{"formula": "anti-ThCr2Si2-type Gd2BiO2", "case": "ε_biax = -1% in the (001) plane", "xc": "HSE12s", "net magnetization [μB per atom]": 2.81}
{"formula": "wurtz-kesterite Ag2ZnSiS4", "case": "at 6 GPa", "xc": "PBEsol+D3", "electron band mass [mₑ]": 0.21}
{"formula": "TiSnS2Se2", "sg": "C2/m", "case": "-0.8% biaxial strain in the (100) plane", "xc": "rVV10", "volume per atom [Å3/atom]": 23.2}
{"formula": "scandium silver gallium sulfide (ScAg2GaS4)", "sg": "C2", "case": "ordered, space group C2", "xc": "PET-MAD-S 1.6 (machine-learned potential)", "K0 [GPa]": 58}
{"formula": "rubidium cobalt hydride (Rb3CoH6)", "sg": "Fm-3m", "xc": "DFT-LDA", "electron band mass [mₑ]": 0.65}
{"formula": "copper rhenium oxide (CuReO4)", "sg": "I41cd", "xc": "rev-vdW-DF2", "remark": "doubtful: it includes the strain energy of another functional's geometry", "enthalpy of formation [eV per atom]": -1.35}
{"formula": "intermetallic Sr4Pd2Au", "sg": "R3m", "case": "R3m ordering, 75% unlike pairs", "xc": "MS-PBEl", "remark": "doubtful: it includes the strain energy of another functional's geometry", "enthalpy of formation [eV per atom]": -0.47}
{"formula": "copper vanadium silicide (CuV2Si2)", "sg": "P4/mbm", "xc": "r2SCAN+rVV10", "enthalpy of formation [eV per atom]": -0.29}